DFT results

formula, system, method, remark, fractional carrier population of layer 1 from the bottom at an n-type doping of 0.3×10¹³ cm⁻², fractional carrier population of layer 2 from the bottom at an n-type doping of 0.3×10¹³ cm⁻², fractional carrier population of layer 3 from the bottom at an n-type doping of 0.3×10¹³ cm⁻², fractional carrier population of layer 4 from the bottom at an n-type doping of 0.3×10¹³ cm⁻², fractional carrier population of layer 1 from the bottom at an n-type doping of 1×10¹³ cm⁻², fractional carrier population of layer 2 from the bottom at an n-type doping of 1×10¹³ cm⁻²
4-layer WSe₂ slab with the stacking sequence AbA BcB AbA BcB, "sites lettered from the bottom, anions in capitals, doped by two symmetric gates, carriers at 300 K, atoms held fixed", r2SCAN+rVV10, not checked against measurements, 0.17, 0.30, 0.39, 0.14, 0.20, 0.28